Crystal	System	Functional	Remark	Result
gaseous Zn(NEtMe)	name: (ethylmethylamido)zinc	r2SCAN-D4//ωB97X-D3(BJ)	not checked against measurements; the ion is at best metastable	adiabatic ionization energy 7.06 eV
gaseous GaCl2(NC4H8)	name: dichloro(pyrrolidino)gallium	PBE0-D3(BJ)//ωB97X-D3(BJ)	not checked against measurements	adiabatic ionization energy 7.89 eV; adiabatic electron affinity 1.23 eV; anion vertical detachment energy 2.31 eV
gaseous Sn(iPr)(NMe2)2	name: bis(dimethylamido)(isopropyl)tin	B2GP-PLYP-D3(BJ)//ωB97X-D3(BJ)	not checked against measurements	adiabatic ionization energy 5.88 eV; vertical electron affinity 1.29 eV; adiabatic electron affinity 1.96 eV; anion vertical detachment energy 2.29 eV
gaseous BEtCl	name: chloro(ethyl)boron	PBE0-D3(BJ)//ωB97X-D3(BJ)	-	adiabatic ionization energy 6.65 eV
gaseous Fe(CO)(NO)	name: carbonyl(nitrosyl)iron	B2GP-PLYP-D3(BJ)//ωB97X-D3(BJ)	not checked against measurements; a ground state's spin is unsure	adiabatic ionization energy 7.09 eV
gaseous ReMe4	name: tetramethylrhenium	r2SCAN-D4//ωB97X-D3(BJ)	not checked against measurements	adiabatic ionization energy 5.87 eV; vertical electron affinity 0.33 eV; adiabatic electron affinity 0.58 eV; anion vertical detachment energy 0.73 eV
gaseous MnO3	name: manganese trioxide	CCSD(T)//ωB97X-D3(BJ)	not checked against measurements; a large triples correction; spin-contaminated	adiabatic ionization energy (the cation is rearranged) 11.48 eV
gaseous Ir(SMe2)	name: (dimethyl sulfide)iridium	ωB97M-V//ωB97X-D3(BJ)	not checked against measurements	adiabatic ionization energy 6.71 eV